{"formula": "initially bare ZrN(100), after replacing 7.2 N per nm² by 2 O each", "case": "removal of one surface atom as Zr(g), 0.84 nm² cell", "xc": "RPBE//r²SCAN+rVV10", "remark": "not checked against measurements; a rebuilt layer, which a real surface needn't reach; an upper bound", "minimum removal energy over the sites sampled, any ligands coming from the surface [eV]": 6.82}
{"formula": "(111) surface of CoSi₂, terminated by a Si-Co-Si trilayer and initially bare, after adsorbing 8.2 I per square nanometre", "case": "removal of one surface atom as Co(g), 1.10 nm² cell", "xc": "RPBE//r²SCAN+rVV10", "remark": "not checked against measurements; an upper bound", "minimum removal energy over the sites sampled, any ligands coming from the surface [eV]": 5.81}
{"formula": "initially bare Si0.5Ge0.5(100), with buckled dimers (p(2×2)), after adsorbing 4.9 Cl per nm²", "case": "removal of one surface atom as GeCl(g), 1.23 nm² cell", "xc": "rev-vdW-DF2//r²SCAN+rVV10", "remark": "not checked against measurements; an upper bound; one random arrangement of the alloy", "minimum removal energy over the sites sampled, any ligands coming from the surface [eV]": 4.33}
{"formula": "Mo(100) surface carrying 15.2 adsorbed hydrogen atoms per nm², with no termination before adsorption", "case": "removal of one surface atom as Mo(g), 0.79 nm² cell", "xc": "RPBE//r²SCAN+rVV10", "remark": "not checked against measurements; an upper bound; r2SCAN+rVV10's magnetism here may be an artefact", "minimum removal energy over the sites sampled, any ligands coming from the surface [eV]": 6.16}
{"formula": "W(110), with half a layer of O in threefold hollows (2×1), after adsorbing 21.2 F per nm²", "case": "removal of one surface atom as WOF4(g), 1.13 nm² cell", "xc": "RPBE//r²SCAN+rVV10", "remark": "not checked against measurements; a rebuilt layer, which a real surface needn't reach; an upper bound", "minimum removal energy over the sites sampled, any ligands coming from the surface [eV]": -0.54}
{"formula": "diamond(100)-(2×1), with one H on each dimer atom, after replacing 7.9 H per nm² by Br", "case": "removal of one surface atom as CBr4(g), 1.01 nm² cell", "xc": "r²SCAN+rVV10", "remark": "not checked against measurements; an upper bound", "minimum removal energy over the sites sampled, any ligands coming from the surface [eV]": 9.06}
{"formula": "(2×1)-reconstructed Ge(100) carrying one H on every dimer atom and 1.6 adsorbed HCl/nm²", "case": "removal of one surface atom as GeCl2(g), 1.28 nm² cell", "xc": "HSE06//r²SCAN+rVV10", "remark": "not checked against measurements; a rebuilt layer, which a real surface needn't reach; an upper bound", "minimum removal energy over the sites sampled, any ligands coming from the surface [eV]": 3.20}
{"formula": "Au(100) surface carrying 23.8 adsorbed hydrogen atoms per nm², with no termination before adsorption", "case": "removal of one surface atom as AuH(g), 1.34 nm² cell", "xc": "rev-vdW-DF2//r²SCAN+rVV10", "remark": "not checked against measurements; a rebuilt layer, which a real surface needn't reach; an upper bound", "minimum removal energy over the sites sampled, any ligands coming from the surface [eV]": 2.11}
{"formula": "GaAs(110) surface carrying 4.4 adsorbed oxygen atoms per nm², with no adsorbates beforehand", "case": "removal of one surface atom as Ga(g), 1.35 nm² cell", "xc": "rev-vdW-DF2//r²SCAN+rVV10", "remark": "not checked against measurements; a rebuilt layer, which a real surface needn't reach; an upper bound", "minimum removal energy over the sites sampled, any ligands coming from the surface [eV]": 4.84}
{"formula": "tetragonal SrTiO₃(001) with SrO termination, initially bare, after exchange of 2.5 O/nm², each for 2 Cl", "case": "removal of one surface atom as SrCl2(g), 1.21 nm² cell", "xc": "HSE06//r²SCAN+rVV10", "remark": "not checked against measurements; a rebuilt layer, which a real surface needn't reach; an upper bound", "minimum removal energy over the sites sampled, any ligands coming from the surface [eV]": 3.13}
{"formula": "initially bare Pd(111), after adsorbing 1.3 O per nm²", "case": "removal of one surface atom as Pd(g), 0.79 nm² cell", "xc": "rev-vdW-DF2//r²SCAN+rVV10", "remark": "not checked against measurements; an upper bound; its electronic state is in doubt; r2SCAN+rVV10's magnetism here may be an artefact", "minimum removal energy over the sites sampled, any ligands coming from the surface [eV]": 5.21}
{"formula": "4H-SiC(0001) with a full H monolayer on the surface Si atoms, after 6.1 nm⁻² of the H have been replaced by I", "case": "removal of one surface atom as SiI4(g), 0.98 nm² cell", "xc": "HSE06//r²SCAN+rVV10", "remark": "not checked against measurements; an upper bound; on the hexagonally stacked one of this polytype's two terraces", "minimum removal energy over the sites sampled, any ligands coming from the surface [eV]": 6.29}
{"formula": "hydroxylated bixbyite Y2O3(111), with 3.1 bridging OH per nm², after adsorbing 3.1 HCl per nm²", "case": "removal of one surface atom as H2O(g), 1.94 nm² cell", "xc": "rev-vdW-DF2//r²SCAN+rVV10", "remark": "not checked against measurements; a rebuilt layer, which a real surface needn't reach; an upper bound", "minimum removal energy over the sites sampled, any ligands coming from the surface [eV]": 0.81}
{"formula": "I/Si(100), coverage 8.5 I nm⁻², adsorbed on the clean p(2×2) buckled-dimer reconstruction", "case": "removal of one surface atom as SiI4(g), 1.18 nm² cell", "xc": "HSE06//r²SCAN+rVV10", "remark": "not checked against measurements; a rebuilt layer, which a real surface needn't reach; an upper bound", "minimum removal energy over the sites sampled, any ligands coming from the surface [eV]": 0.38}
{"formula": "rearranged bare monoclinic ZrO₂(001) after replacement of 5.6 O/nm² with 2 F each", "case": "removal of one surface atom as ZrF4(g), 1.07 nm² cell", "xc": "HSE06//r²SCAN+rVV10", "remark": "not checked against measurements; an upper bound", "minimum removal energy over the sites sampled, any ligands coming from the surface [eV]": 3.38}
{"formula": "initially bare Ta(110), after adsorbing 19.6 O per nm²", "case": "removal of one surface atom as Ta(g), 0.92 nm² cell", "xc": "rev-vdW-DF2//r²SCAN+rVV10", "remark": "not checked against measurements; a rebuilt layer, which a real surface needn't reach; an upper bound", "minimum removal energy over the sites sampled, any ligands coming from the surface [eV]": 8.63}